## 2H-aluminium nitride, zinc–zinc complex (Zn_Al–Zn_Al), charge 0, spin 1, about Cs symmetry, nucleus: Zn with 4 N at 1.94 to 2.30 Å, part of the defect, 1.98 Å from the atom with the most spin
DD-PBE0 on HSE06 geometries results
remark: sensitive to the k-mesh; the isotropic part lacks core polarization
⁶⁷Zn Fermi contact parameter a: -28.7 MHz
Zn-67 anisotropic HFCC A_dip (A∥ = A_iso + 2A_dip): 3.90 MHz

## wurtzite zinc monoxide in No. 186, sulfur–nitrogen complex (S_O–N_O), charge 0, spin 1/2, about Cs symmetry, nucleus: Zn with 2 O at 1.95 Å, 1 N at 1.98 Å and 1 S at 2.26 Å, 1.98 Å from the atom with the most spin
HSE06 results
remark: the isotropic part lacks core polarization
⁶⁷Zn Fermi contact parameter a: -18.2 MHz
Zn-67 anisotropic HFCC A_dip (A∥ = A_iso + 2A_dip): 6.38 MHz